Calculations on Hg2SSeTe2Zn2 [Fmm2] with Stillinger-Weber (force field) yield a cell volume per atom of 27 Å³ per atom.
With HSE, we obtain for InTa8 [I4/mmm] a cell volume per atom of 18 Å³ per atom.